DFT results

H + Ga(C$_2$H$_5$)$_3$ → H$_2$ + Ga(CH$_3$CH)(C$_2$H$_5$)$_2$ (abstraction, gas phase) by PBE0-D3(BJ)//ωB97X-D3(BJ) (remark: the same calculation in ωB97M-V missed its lab check on activation energies) => enthalpy barrier at 298 K with respect to the free reactants on the doublet potential energy surface 5.8 kJ/mol
WF* + * → W* + F* on W(110), with * a surface site by r2SCAN+rVV10//rev-vdW-DF2 (remark: the same calculation in rev-vdW-DF2 missed its lab check) => activation energy (E$_a$) relative to the adsorbed reactant state 1.06 eV
TiN(111), with a full layer of O in the places of the next N, and H on one O in three versus methylated amorphous SiO2 (a model of SiOCH), with 2.8 Si-CH3 and 1.4 OH per nm², initial uptake of tricarbonyl(trimethylenemethane)ruthenium after the inhibitor bis(dimethylamino)dimethylsilane (100 Pa; a full layer wherever it stays), precursor pressure of 10 Pa by transition-state theory on rev-vdW-DF2//r2SCAN+rVV10 (no better than guessing on published processes) (remark: this method missed its lab check on sticking probabilities; first steps on ideal surfaces, not a film's selectivity; one patch of a glass that a learned potential made; the limits are for a further step that takes 1 s or no time; the slab may have a lower form; this approach missed its lab check on selectivity; uptake on SiOCH may be too high; uptake on oxidised TiN is rough) => lower bound on log10 of the oxidized TiN:SiOCH uptake-rate ratio at 150 °C 5.3, lower bound on log10 of the oxidized TiN:SiOCH uptake-rate ratio at 350 °C 2.2, upper bound on log10(r$_{ox}$-TiN/r_SiOCH) at 150 °C 6.4, upper bound on log10(r$_{ox}$-TiN/r_SiOCH) at 350 °C 4.4
ZnTe, Co substituting for Zn (Co$_{Zn}$) by DD-RSH-CAM (remark: spin-orbit coupling matters here, and is left out; less sure for a partly filled d or f shell; a charge may not be stable; this method missed its lab check) => acceptor ionization energy (1−/0) 2.79 eV, E$_c$ − ε(1−/0) 0.02 eV
Bi$_3$Ba [Pm$\bar{3}$m], geometry optimized at the r²SCAN level by r2SCAN with spin–orbit coupling (remark: without dispersion, so weakly bound layers or chains may lie too far apart; the lattice has imaginary phonons at 295 K in one or more functionals) => product of bulk resistivity and electron mean free path, ρ₀λ, for constant mean free path 18.3 ×10⁻¹⁶ Ω m²
NH$_2$/NH-terminated amorphous Si$_3$N$_4$ (4.3 NH$_2$/nm², 4.3 NH/nm²), Mo(CO)6 adsorbed on a full inhibitor layer of acetic acid (bound by AcOH + NH2* → C2H3O2* + NH3; 4.3 per nm²), 1.16 nm² periodic slab model by optB88-vdW//r2SCAN+rVV10 (remark: not checked against measurements; one patch of a glass that a learned potential made; the slab has a lower form) => molecular adsorption energy (negative if bound) -0.78 eV
gas-phase dissociation Pd(hfac)2 → Pd(hfac) + hfac, hfac: hexafluoroacetylacetonato by PBE0-D3(BJ)//ωB97X-D3(BJ) (remark: not checked against measurements) => energy required to break the bond at T = 0 K 3.50 eV
HCl adsorbed on Al$_3$Sc(111) exposing both Al and Sc atoms by RPBE//rev-vdW-DF2 (remark: the same calculation in rev-vdW-DF2 missed its lab check; some starts fell apart, so it may be short-lived) => E$_{ad}$ (negative = bound) -0.02 eV
a-Ta$_2$O$_5$ with a surface OH coverage of 4.7 per nm², reaction Ru(tmm)(CO)3 → Ru(tmm)(CO)2* + CO (Ru(tmm)(CO)3 = tricarbonyl(trimethylenemethane)ruthenium) at a full inhibitor layer of ethanol (bound by EtOH + OH* → C2H5O* + H2O; 4.7 per nm²), less one molecule per cell,, 1.27 nm² periodic slab model by r2SCAN+rVV10 (remark: not checked against measurements; a higher saddle may lie on the way; from a constrained structure, not a true saddle; one patch of a glass that a learned potential made; the constraint may raise the top; the slab has a lower form) => ΔE$_{TS}$ (vs. separated reactants) 2.78 eV, activation barrier from the adsorbed state 3.44 eV, transition-state destabilization by the inhibitor (positive if raised), inhibited minus uninhibited surface at their respective best sites 2.10 eV
a-Al$_2$O$_3$ with a surface OH coverage of 7.2 per nm², reaction TiCl4 → TiCl3* + Cl*, 1.11 nm² periodic slab model by ωB97M-V//r2SCAN+rVV10 (remark: not checked against measurements; one patch of a glass that a learned potential made; other bonds change too; the slab has a lower form) => reaction energy to the adsorbed products, relative to the separated reactants -1.46 eV
Cl_O in amorphous In-Ga-Zn-O (In:Ga:Zn = 1:1:2), site average, E$_F$ at the conduction-band edge, referenced to ½Cl$_2$ and ½O$_2$ by HSE06 (remark: a learned potential made the glass; not checked against measurements; some of its traps are shallow in r2SCAN, and may ionise in a larger cell) => energy of formation for charge state -1 3.22 eV
interstitial O in amorphous In-Ga-Zn oxide (In:Ga:Zn = 3:2:1), at a site where it rests at charge 0 as a peroxide ion, with O bonded to In at 2.15 Å, Zn at 2.17 Å, In at 2.55 Å, and O bonded to Ga at 1.88 Å, Zn at 2.19 Å by HSE06 (relaxed in HSE06) (remark: a learned potential made the glass; not checked against measurements, and a related check on crystals missed; one site in one model) => U_eff -0.74 eV
AlF* dissociation to Al* and F* on Al-terminated Al$_3$Ta(110) by RPBE//rev-vdW-DF2 => activation energy (E$_a$) relative to the adsorbed reactant state 0.20 eV, E$_{TS}$ relative to the gas-phase reactant -0.97 eV
CH$_3$C(O)CHC(CH$_2$)O on the Si-terminated (111) surface of CoSi$_2$ by r2SCAN+rVV10//rev-vdW-DF2 (remark: the same calculation in rev-vdW-DF2 missed its lab check) => formation energy relative to CH$_4$(g), H$_2$O(g) and H$_2$(g) 4.84 eV
reaction 3 Mo(CO)6(g) + 4/3 SiH3Cl(g) → Mo3Si(s) + 1/3 SiCl4(g) + 18 CO(g) + 2 H2(g) by RPBE//rev-vdW-DF2 (remark: this method missed its lab check, putting depositions too far uphill) => reaction energy (electronic) 12.39 eV, Gibbs free energy of reaction at 200 °C and 1 bar partial pressure of each gas 0.69 eV, Gibbs free energy of reaction at 300 °C and 1 bar partial pressure of each gas -1.52 eV, Gibbs free energy of reaction at 400 °C and 1 bar partial pressure of each gas -3.71 eV
polar orthorhombic (Pca21) HfO$_2$ with Ba on 3.12% of the cation sites and compensating vacancies on 1.56% of the O sites, (111) film, -3% biaxial strain, Hf$_{31}$BaO$_{63}$ SQS cell, homogeneous polarization switching via Pbcm with O crossing the cation planes by r2SCAN+rVV10 => V‡ per cation site 31.89 Å³, calculated energy gap (at the transition state) 4.18 eV